Calculated properties

compound  space group  case  method  result
VCrB$_2$  P2$_1$/m, no. 11  -  r²SCAN  K$_0$ 303 GPa
NaAlTe$_2$  C2, no. 5  (30-1) face  r²SCAN  γ$_{surf}$ 0.14 J/m^2
bismuth orthovanadate  Pbcn, no. 60  -  r²SCAN  enthalpy of formation -2.11 eV per atom
CuFe2O2F4  P42nm  -  r²SCAN+U  maximum local magnetic moment 3.97 μB; net magnetization 0.12 T; energy by which FM order is favored over the best competing order -120 meV per magnetic atom
Fe$_6$Be$_6$Al  R-3m, no. 166  -  r²SCAN  modulus of rigidity 109 GPa; Young's modulus 261 GPa
Cs$_4$CdSbAs  R3m, no. 160  (0001) face  r²SCAN  γ$_{surf}$ 0.12 J/m^2
MnAlO2(BO3)  P21/c  -  r²SCAN+U  crystal density 4.25 g/cm3; energy relative to competing phases 36 meV per atom
LiMgCdInTe4  I-4  -  HSE06  cell volume per atom 34.1 Å3/atom